{"formula": "Nb4Mn4Ni4AlGa3", "sg": "No. 215", "xc": "r²SCAN-L", "remark": "doubtful: it includes the strain energy of another functional's geometry", "energy of mixing from NbMnNiAl and NbMnNiGa in the F-43m structure [meV/atom]": -0.181}
{"formula": "Nb2Mn2Ni2AlGa", "sg": "No. 115", "xc": "hybrid DFT (HSE06)", "remark": "doubtful: it includes the strain energy of another functional's geometry", "energy of mixing from NbMnNiAl and NbMnNiGa in the F-43m structure [meV/atom]": -0.370}